SiC (silicon carbide), interstitial O (O(i)) diffusion, 3C, neutral charge state; DFT-r2SCAN (remark: r2SCAN's barrier changed by +0.33 eV from the smaller supercell to the larger, so it may not be converged in the cell's size; this method missed its lab check); migration barrier (in all three dimensions): 2.85 eV
ZnSe (zinc selenide) [F-43m, no. 216], interstitial Ti (Ti(i)) diffusion, zinc-blende, 1+ charge state, unpaired electrons: 3; DFT-HSE06 (remark: The search reached its limit of time before it had tried every likely hop, so a lower path is likelier than usual; If the spin changes on the way, to 1 unpaired electrons, the barrier in r2SCAN could be as low as 1.28 eV); migration barrier (in all three dimensions): 1.68 eV
ZrO2 (zirconia) [P21/c, no. 14], interstitial Sb (Sb(i)) diffusion, monoclinic, 5+ charge state; DFT-HSE06 (remark: r2SCAN's barrier changed by -0.31 eV from the smaller supercell to the larger, so it may not be converged in the cell's size); migration barrier (along [1 0 1]): 2.37 eV
SrTiO3, Cl migration by the vacancy mechanism, tetragonal, on O's site, paired with a vacancy of O, charge +3; DFT-HSE06 (remark: The guest and the vacancy have formal charges of one sign, so they may repel, and be kept together only by the definition; this method missed its lab check); migration barrier (in all three dimensions): 0.56 eV
CdTe [F-43m], Au migration by the interstitial mechanism, zinc-blende, charge +1; DFT-r2SCAN; migration barrier (in all three dimensions): 0.49 eV
MgO (magnesium oxide) [Fm-3m, no. 225], interstitial Ge (Ge(i)) diffusion, rock-salt, neutral charge state; DFT-HSE06; migration barrier (within the (1 1 1) plane): 0.34 eV
HfO2 (hafnium oxide), interstitial S (S(i)) diffusion, monoclinic, 2+ charge state; DFT-HSE06 (remark: this method missed its lab check); migration barrier (within the (1 0 0) plane): 2.50 eV
Al2O3 (alumina), interstitial Au (Au(i)) diffusion, corundum, 1+ charge state; RPA+ on r2SCAN's orbitals (remark: this method missed its lab check); migration barrier (in all three dimensions): 1.43 eV
GeSi [F-43m, no. 216], interstitial Hf (Hf(i)) diffusion, ordered zinc-blende, neutral charge state, unpaired electrons: 2; DFT-HSE06 (remark: If the spin changes on the way, to 0 unpaired electrons, the barrier in HSE06 could be as low as 1.75 eV); migration barrier (in all three dimensions): 1.95 eV
Si (silicon) [Fd-3m, no. 227], V(Si)-mediated C(Si) diffusion, diamond-cubic, neutral charge state, unpaired electrons: 2; DFT-HSE06 (remark: If the spin changes on the way, to 0 unpaired electrons, the barrier in r2SCAN could be as low as 2.46 eV; If the spin changes on the way, to 0 unpaired electrons, the barrier in HSE06 could be as low as 2.37 eV); migration barrier (in all three dimensions): 2.51 eV
Y2O3 (yttrium oxide), interstitial Ti (Ti(i)) diffusion, bixbyite, 4+ charge state; RPA+ on HSE06's orbitals (remark: r2SCAN's barrier changed by -0.51 eV from the smaller supercell to the larger, so it may not be converged in the cell's size; r2SCAN's value in the smaller cell, where this and the later corrections are taken, differs from the larger cell's by 0.52 eV; this method missed its lab check); migration barrier (in all three dimensions): 1.86 eV
GaN (gallium nitride) [P63mc, no. 186], interstitial Zn (Zn(i)) diffusion, wurtzite, 2+ charge state; DFT-HSE06; migration barrier (within the (0 0 1) plane): 1.14 eV
pyroxmangite (manganese metasilicate) [P-1, no. 2], Mn vacancy (V(Mn)) diffusion, ion charge: 2, path: the easiest; HSE06 on a learned potential's paths; migration barrier: 1.00 eV
GaAs (gallium arsenide), interstitial Ru (Ru(i)) diffusion, zinc-blende, 2+ charge state; RPA+ on HSE06's orbitals (remark: At the highest saddle the closed shell isn't the lowest electronic state; If the spin changes on the way, to 2 unpaired electrons, the barrier in r2SCAN in the smaller cell could be as low as 1.29 eV; If the spin changes on the way, to 4 unpaired electrons, the barrier in r2SCAN in the smaller cell could be as low as 1.36 eV); migration barrier (in all three dimensions): 1.69 eV
LiTaO3 (lithium tantalate) [R3c, no. 161], interstitial Mn (Mn(i)) diffusion, rhombohedral, 2+ charge state, unpaired electrons: 5; DFT-r2SCAN; migration barrier (in all three dimensions): 2.41 eV
GeO2 (germanium dioxide), interstitial Ni (Ni(i)) diffusion, α-quartz, 1+ charge state, unpaired electrons: 1; DFT-r2SCAN (remark: this method missed its lab check); migration barrier (along [0 0 1]): 0.35 eV
AlAs (aluminum arsenide) [F-43m, no. 216], interstitial Mn (Mn(i)) diffusion, zinc-blende, 2+ charge state, unpaired electrons: 5; DFT-r2SCAN; migration barrier (in all three dimensions): 0.90 eV
AlN (aluminum nitride), N vacancy (V(N)) diffusion, wurtzite, 3+ charge state; CCSD(T) embedded in RPA+ (remark: not checked against measurements); migration barrier (one hop, over the shortest distance, 3.07 Å): 3.04 eV
YF3 (yttrium fluoride) [Pnma, no. 62], interstitial Pt (Pt(i)) diffusion, orthorhombic, 2+ charge state; DFT-HSE06; migration barrier (along [0 1 0]): 1.62 eV
Ge (germanium) [Fd-3m, no. 227], interstitial vanadium diffusion, diamond-cubic, 1+ charge state, unpaired electrons: 4; DFT-HSE06; migration barrier (in all three dimensions): 0.69 eV
In2O3 (indium oxide), In vacancy (V(In)) diffusion, bixbyite, 3- charge state; RPA+ on r2SCAN's orbitals (remark: not checked against measurements); migration barrier (one hop, over the second shortest distance, 3.37 Å): 2.13 eV
ZnS (zinc sulfide) [F-43m, no. 216], V(S)-mediated O(S) diffusion, zinc-blende, 2+ charge state; DFT-r2SCAN; migration barrier (in all three dimensions): 1.88 eV; top of the highest hop in which the guest moves: 1.88 eV
WS2 (tungsten disulfide) [P63/mmc, no. 194], interstitial He (He(i)) diffusion, bulk 2H, neutral charge state; DFT-HSE06; migration barrier (within the (0 0 1) plane): 0.87 eV
hexagonal GeSb4Te7 [P-3m1], Te migration by the vacancy mechanism, charge: -2, path: the easiest; r2SCAN+rVV10 on a learned potential's paths; migration barrier: 0.99 eV
TiO2 [I41/amd], Pd migration by the interstitial mechanism, anatase, charge +2; DFT-HSE06; migration barrier (in all three dimensions): 1.43 eV
ZrSiO4 [I41/amd], Ta migration by the interstitial mechanism, zircon-type, charge +2, unpaired electrons: 1; DFT-r2SCAN; migration barrier (along [0 0 1]): 0.30 eV; upper bound on the migration barrier (in all three dimensions): 2.87 eV
SnO2 (tin dioxide), Sn vacancy (V(Sn)) diffusion, rutile, 4- charge state; RPA+ on r2SCAN's orbitals (remark: In 72 sites r2SCAN's value is 3.32 eV, so it may not be converged with the cell's size; not checked against measurements); migration barrier (one hop, over the second shortest distance, 3.73 Å): 3.03 eV
Ga2O3 (gallium oxide) [C2/m, no. 12], interstitial Pt (Pt(i)) diffusion, β-phase, neutral charge state; DFT-r2SCAN; migration barrier (along [0 1 0]): 0.87 eV; upper bound on the migration barrier (within the (2 0 -1) plane): 2.33 eV; upper bound on the migration barrier (in all three dimensions): 2.78 eV
GaP (gallium phosphide) [F-43m, no. 216], interstitial Zn (Zn(i)) diffusion, zinc-blende, neutral charge state; DFT-r2SCAN; migration barrier (in all three dimensions): 1.10 eV
Si3N4 (silicon nitride), interstitial As (As(i)) diffusion, β-phase, 1- charge state; DFT-HSE06 (remark: this method missed its lab check); migration barrier (along [0 0 1]): 0.36 eV
Sc2O3 (scandium oxide), interstitial Ni (Ni(i)) diffusion, bixbyite, 2+ charge state, unpaired electrons: 2; DFT-r2SCAN (remark: this method missed its lab check); migration barrier (in all three dimensions): 1.83 eV
La2Pd4GaSn [P-3m1], Pd migration by the vacancy mechanism, path: the easiest; r2SCAN on a learned potential's paths; migration barrier: 1.04 eV